cubic NpCo2 (space group #227) by PBEsol+SOC (remark: doubtful: a missing or small moment may come from starting with too little spin, or none) → magnetic moment per atom 0.0 μ_B/atom
tetragonal FeIn5 (space group #140) by HSE12 → magnetic moment per atom 0.5 μ_B/atom
Ba2MnSe4 (space group Fmmm), -1% uniaxial strain along [100] by HSE06 hybrid DFT (remark: not the ground state) → magnetic moment per atom 0.0 μ_B/atom
orthorhombic HfTa2VO8 (space group #21), at 6 GPa by DFT (PBEsol) → magnetic moment per atom 0.2 μ_B/atom